r²SCAN+rVV10 predicts that a surface N atom (bonded to 4 Al; 0.1 Å below the adsorbate-free surface's top heavy atom; one of 2 alike) beside reacted WF6 (split into F4W (on Al and N) and 2 × F (on Al)) on pristine AlN(10-10) (at a coverage of 1.08/nm²) (remark: other products may be lower) has a shortest N–Al bond length of 1.85 Å and a maximum bond distance r_max(N–Al) of 1.91 Å.